crystal; case; method; remark; result
polar orthorhombic HfO2 (space group 29) with cation-site Mg at 3.12% and compensating O vacancies on 1.56% of the O sublattice; (111)-oriented film at +3% epitaxial strain, biaxial, one Hf31MgO63 special quasirandom structure, uniform switching through the Pbcm phase, oxygen ions passing through the cation planes; HSE06 on r2SCAN+rVV10 geometries; not checked against measurements; switching barrier 198.8 meV per formula unit
atomic silicon (one atom) on a freestanding monolayer h-BN nanosheet with a single N-site vacancy; the relaxed defect's two sides differ, and one is called the upper; rev-vdW-DF2 on r2SCAN+rVV10 geometries; barely checked against measurements; "binding energy (at its deepest site, against the free atom, positive if bound) 4.68 eV; energy relative to an adatom on the pristine sheet (at its deepest site) -3.91 eV"